Computed values

| compound | symmetry | measured | method | result |
|---|---|---|---|---|
| RbK2BAs2 | C2/c | - | r²SCAN+rVV10 | electron mass (at 4° from the normal to the ab plane) 0.53 m_e; electron mass (along b) 0.58 m_e; electron mass (at 4° from a) 0.60 m_e |
| C10H8Br2CuN2 | C2/c, no. 15 | - | r²SCAN+rVV10 | electron mass (at 28° from [101]) 8.1 m_e; electron mass (along b) 9.5 m_e |
| CoK4O4 | P42/nmc, no. 137 | - | r²SCAN+U | electron mass (in the ab plane) 47 m_e |
| PtCu2Ba2O6 | R-3m, no. 166 | - | r2SCAN meta-GGA | electron mass (in the ab plane) 2.6 m_e; electron mass (along c) 15 m_e |
| NpY2Na3S6 | C2/m, no. 12 | - | r2SCAN meta-GGA | electron mass (along b) 0.56 m_e; electron mass (at 9° from a) 0.60 m_e; electron mass (at 9° from the normal to the ab plane) 0.81 m_e |
| GaPTeS3 | P1, no. 1 | - | r²SCAN+rVV10 | electron mass (at 14° from [111]) 0.51 m_e; electron mass (at 18° from a) 0.77 m_e; electron mass (at 11° from [1−11]) 1.3 m_e |
| AgSbO7Se2 | Cmcm, no. 63 | - | r²SCAN+rVV10 | electron mass (along c) 0.82 m_e; electron mass (along a) 1.5 m_e; electron mass (along b) 4.0 m_e |
| NdTbO2CN2 | P3m1, no. 156 | - | r2SCAN meta-GGA | electron mass (in the ab plane) 0.70 m_e; electron mass (along c) 1.4 m_e |
| MgN2O6 | P-3m1, no. 164 | - | r²SCAN+rVV10 | electron mass (in the ab plane) 0.99 m_e; electron mass (along c) 2.0 m_e |
| SnO2 | Pnma, no. 62 | SnO2 (P42/mnm): electron mass = 0.23 m_e (along c); SnO2 (rutile, P42/mnm): electron mass = 0.299 m_e (single crystal, 7e+15 carriers per cm³, in the basal plane) | r2SCAN meta-GGA | electron mass (along b) 0.25 m_e; electron mass (along a) 0.30 m_e; electron mass (along c) 0.31 m_e |
| AuF4 | Fdd2, no. 43 | - | r2SCAN meta-GGA | electron mass (along b) 6.0 m_e; electron mass (along a) 9.9 m_e; electron mass (along c) 10 m_e |
| C5H2Br2S3 | P21/c, no. 14 | - | r²SCAN+rVV10 | electron mass (at 8° from the normal to the ab plane) 1.6 m_e; electron mass (along b) 2.2 m_e; electron mass (at 8° from a) 4.3 m_e |
| ZrAg2Rb2Se2S2 | C2, no. 5 | - | r²SCAN+rVV10 | electron mass (along b) 0.38 m_e; electron mass (at 15° from a) 0.39 m_e; electron mass (at 15° from the normal to the ab plane) 0.52 m_e |
| TaNdNaKO5 | P4/nmm, no. 129 | - | r2SCAN meta-GGA | electron mass (in the ab plane) 0.76 m_e; electron mass (along c) 1.5 m_e |
| InTeO3F | P21/c, no. 14 | - | r²SCAN+rVV10 | electron mass (at 36° from a) 0.85 m_e; electron mass (at 36° from the normal to the ab plane) 1.8 m_e; electron mass (along b) 2.6 m_e |
| InKBr4 | Pnna, no. 52 | - | r²SCAN+rVV10 | electron mass (along a) 0.45 m_e; electron mass (along b) 0.47 m_e; electron mass (along c) 0.48 m_e |